First-principles data

transition state of the gas-phase oxidative addition Rh(Me-amd)(CO)2 + SiH2Cl2 → Rh(Me-amd)(SiH2Cl)Cl(CO)2, singlet path; Me-amd: N,N'-dimethylacetamidinate | ωB97X-D3(BJ) | bond-breaking Si···Cl distance: 2.22 Å | Mayer bond index of the breaking Si···Cl bond: 0.78 | r_Rh–Si (forming bond): 2.53 Å | Mayer bond order of the forming Rh-Si bond: 0.55 | r_Rh–Cl (forming bond): 2.58 Å | Mayer bond order of the forming Rh-Cl bond: 0.41